Computed values

Formula; System; Method; Remark; Transition level above valence band of amorphous In2O3 (+3/+2) [eV]; Transition level above valence band of amorphous In2O3 (+2/+1) [eV]
In-site Cu near the a-HfO2/a-In2O3 interface; 3.2 Å into the amorphous In2O3 from interface 1; HISS; "one site in one model; includes a wider rearrangement of the stack; involves a charge at which the stack's own anions bond to each other"; 1.39; 1.60